Crystal & Space group & System & Functional & Remark & Result \\
\hline
Sc2BiS & Pmmn & - & vdW-DF3-opt2 & - & density of states within about 0.4 eV of the Fermi level 0.558 states/eV per atom \\
YNi2GeP & I4mm, No. 107 & silicon dopant on a germanium site, 1 in 5 & TASK & - & density of states within about 0.4 eV of the Fermi level 0.462 states/eV per atom \\
Y6Rh5Pd(010) & Cmmm, No. 65 & 14.4 Å film & HISS & - & calculated band gap 0.0 eV \\
Ta2Rh(100) & I4/mcm, No. 140 & 12.5 Å film & r²SCAN & - & work function 4.0 eV \\
YPt3As(100) & I4mm, No. 107 & 4.0 Å film & GGA-PBEsol & - & work function 4.0 eV \\
HfTi2Al2(100) & P4/mbm, No. 127 & 14.7 Å film & optB88-vdW & - & work function 4.1 eV \\
NbWS4 & P1, No. 1 & - & GFN1-xTB (tight binding) & - & density of states within about 0.4 eV of the Fermi level 0.698 states/eV per atom \\
Cs2NiBr5 & I4mm & (100) surface, 7.5 Å film & GGA-PBEsol & - & largest spin moment on one atom 0.638 μB \\
Mg5Pd4In4 & I4/m & (110) surface, 8.6 Å film & GGA-PBEsol & doubtful & density of states within about 0.2 eV of the Fermi level 0.355 states/eV per atom \\
ordered SnS1.5Se0.5 & P3m1, No. 156 & - & PBE0@PBE & - & calculated widest gap near the Fermi level 2.100 eV; calculated gap between filled and empty levels 2.100 eV \\
CuIn2S2Se2 & C2, No. 5 & neutral selenium vacancy, 35-atom cell & GGA-PBEsol & - & density of states within about 0.4 eV of the Fermi level 0.503 states/eV per atom \\
V2Te & P4/nmm, No. 129 & iodine dopant on a tellurium site, 1 in 8 & LDA & - & density of states within about 0.4 eV of the Fermi level 0.867 states/eV per atom \\
MgPb4S4Se & Imm2, No. 44 & - & mBEEF & doubtful: it includes the strain energy of another functional's geometry & formation energy -0.7 eV/atom \\
Sc4Ir7Ge6 & Im-3m, No. 229 & silver dopant on an iridium site (6-fold site), 7.14% Ag & LDA & - & density of states within about 0.4 eV of the Fermi level 0.413 states/eV per atom \\
YbCo2Si2 & Fmmm, No. 69 & - & HSEsol & - & density of states within about 0.4 eV of the Fermi level 0.353 states/eV per atom \\
InPbClI2 & Cmcm, No. 63 & ultrathin sheet, 3 layers & GGA-PBEsol & - & electron affinity 3.4 eV \\